DFT results

| compound | space group | method | result |
|---|---|---|---|
| triclinic C$_{4}$H$_{9}$N$_{9}$O$_{5}$ | P$\bar{1}$, no. 2 | r2SCAN+rVV10 | effective mass of electrons 33.00 m_0 |
| Sr2MgCu4Zn3 | P-4m2 | r2SCAN | small-sphere absorption in water over the 400–700 nm range 29 μm²/μm³; small-sphere absorption in water over the 700–1350 nm range 3.0 μm²/μm³ |
| Ta2NbW | P4/mmm | r2SCAN | plasma frequency ω$_{p}$ 8.26 eV; root-mean-square Fermi velocity 6.59 ×10⁵ m/s; interconnect figure of merit ρλ 5.07 ×10⁻¹⁶ Ω m²; minimum plasma frequency 8.16 eV; maximum plasma frequency 8.47 eV; resistivity scaling figure of merit ρλ for the best axis 4.84 ×10⁻¹⁶ Ω m² |
| monoclinic Eu$_{2}$PuMoO$_{6}$ | C2/m, no. 12 | HSE06 | maximum magnitude of the atomic-sphere moment μ(Eu) 6.54 Bohr magnetons; maximum magnitude of the atomic-sphere moment μ(Pu) 3.68 Bohr magnetons; maximum magnitude of the atomic-sphere moment μ(Mo) 1.43 Bohr magnetons |